DFT results

CdLaPt4 [Cmmm] was studied in r²SCAN, where its net spin moment equals 0.00 μ_B/atom.

Within r²SCAN, KNi4Se3 [P4/mmm] is found to have a net spin moment of 0.04 μ_B/atom.

LaRh2B2C [I4/mmm] was studied in r²SCAN, where its enthalpy of formation equals -0.67 eV atom⁻¹.

Within r²SCAN, Ti2AuN [P63/mmc] is found to have a net spin moment of 0.00 μ_B/atom.

I4TlY [Pbcn] was studied in r²SCAN, where its enthalpy of formation equals -1.33 eV atom⁻¹.

Within r²SCAN, CoH6K2 [I4/mmm] (remark: the magnetic order is undecided) is found to have a maximum local moment m_max of 0.87 μB, a magnetisation μ0M of 0.00 T and an energy by which FM order is favored over the best competing order of 0.0 meV per magnetic atom.

Within r2SCAN+rVV10, AgCl6Cs2Mo [Fm-3m] is found to have an average volume per atom of 27.3 Å^3/atom.

LaLu3O6 [Pmc21] was studied in HSE06, where its calculated band-gap energy equals 5.99 eV.

Within r²SCAN, AlP (aluminum phosphide) [Pm-3n] is found to have a net spin moment of 0.00 μ_B/atom.

Au3RbSe2 [P-3m1] was studied in r2SCANh, where its calculated band-gap energy equals 2.44 eV.

Within r²SCAN, CaCu2Si2 [I4/mmm] is found to have a crystal density of 4.62 g/cm³, an energy above the convex hull of competing phases of -35 meV/atom, a cohesive energy of the solid of 4.27 eV atom⁻¹ and a total DOS at the Fermi energy of 0.29 per eV per atom.

Within r²SCAN, ordered In0.2Al0.8P [I-4] is found to have an average volume per atom of 21.4 Å^3/atom.